DFT results

DFT (r2SCAN) gives fluorite-type PtSn2 (Fm-3m) (+2% biaxial strain in the (111) plane) a lattice constant a of 6.525 Å, a density ρ of 10.35 g/cm3, an average nearest-neighbor distance of 2.773 Å, a shortest Pt–neighbor distance in the first coordination shell of 2.773 Å, a longest Pt bond length in the first coordination shell of 2.843 Å and a lattice strain Δd/d$_0$ of the (111) planes of -2.156 %. Experimentally, unstrained PtSn2 (fluorite, Fm-3m) has a = 6.42 Å (298 K).